With DFT-r2SCAN, we obtain for the (100) face of orthorhombic GaPdYb in Pnma (Yb termination above Yb and, on the other side, Ga termination above Pd) an avg. surface energy γs of 1.20 J/m^2 and a mean direction-averaged surface stress (tensile positive) of 0.7 N/m.
Calculations on a Se substitutional on P in monoclinic Ag3P11 in Cm (2a site at x = 0.81, y = 0, z = 0.04, growth conditions giving the lowest defect formation energy) with r2SCAN with HSE06 band edges yield a formation energy (charge +1, Fermi level at VBM) of 0.14 eV, a formation energy (charge 0, Fermi level at VBM) of 1.05 eV, a formation energy (charge -1, Fermi level at VBM) of 2.09 eV, a formation energy (charge -2, Fermi level at VBM) of 4.04 eV and a formation energy (charge -3, Fermi level at VBM) of 5.57 eV.
With r2SCAN+rVV10, we obtain for rhombohedral RaB2H6 in R3m an exfoliation energy (E_exf) of 15.8 meV Å⁻², an energy of exfoliation of 39 meV/atom, a monolayer ionization energy of 6.45 eV and an electron affinity of the monolayer of 1.73 eV.
Calculations on F on I's site in RhTe6I3 in R-3c with r2SCAN+rVV10 with HSE06 band edges yield a ZPL energy for hole capture by the -2 charge state of 1.02 eV, a relaxation energy for hole capture in charge state -2 of 0.36 eV, a mean phonon energy ħω for hole capture at q = -2 of 10 meV, a lower limit on the Huang–Rhys factor for hole capture by a center of charge -2 of 37.2, a classical barrier ΔEb for non-radiative hole capture in the -2 charge state of 0.30 eV and a PL peak position for radiative hole capture by the -2 charge state of 0.66 eV.